With one-shot HSE06 on r²SCAN+rVV10 orbitals and geometries, we obtain for a free-standing (011) slab of antipolar orthorhombic (Pbca) HfO$_2$ with 8 cation layers (indexed on a 10.0 × 5.2 × 5.0 Å cell, with 6 H2O taken up on each face per 72 Å² cell) (remark: not checked against measurements; some molecules are loosely bound and turn easily; sensitive to the arrangement of H; the k-mesh can miss a band edge) an electron affinity from the bulk CBM, averaged over both surfaces of 0.86 eV.
With r²SCAN+rVV10, we obtain for an isolated slab with 3 metal-atom layers built from bulk ferroelectric Pca21 Hf$_{0.5}$Zr$_{0.5}$O$_2$ in the (100) orientation (polar axis c, Hf and Zr in alternate planes, bare) (remark: not checked against measurements; it may have no barrier to the lower form; only metastable; the k-mesh can miss a band edge) an EA (bulk band edge, positive polar face) of 3.20 eV and a bulk-referenced electron affinity (negative polarization face) of 3.33 eV.
Calculations on a free-standing (101) film of 6 cation layers cut from rutile (P42/mnm) GeO2 (2×1 cell, with 1 × (O replaced by 2 F) on each face per 46 Å² cell) with r²SCAN+rVV10 (remark: not checked against measurements; the k-mesh can miss a band edge) yield an electron affinity from the bulk CBM, averaged over both surfaces of 6.81 eV.
With HSE06 on r²SCAN+rVV10 geometries, we obtain for an isolated slab with 8 metal-atom layers built from bulk ferroelectric Pca21 ZrO$_2$ in the (011) orientation (polar axis c, with 3 × (O replaced by NH) on each face per 38 Å² cell) (remark: not checked against measurements; sensitive to the arrangement of H; the k-mesh can miss a band edge) an EA (bulk band edge, positive polar face) of 0.18 eV and a bulk-referenced electron affinity (negative polarization face) of 0.69 eV.
Calculations on a free-standing α-Ga$_2$O$_3$(10$\bar{1}$0) slab (corundum, R$\bar{3}$c) with 10 cation layers (indexed on a 5.0 × 5.0 × 13.4 Å cell, bare) with one-shot HSE06 on r²SCAN+rVV10 orbitals and geometries (remark: not checked against measurements; the k-mesh can miss a band edge) yield an electron affinity from the bulk CBM, averaged over both surfaces of 4.01 eV.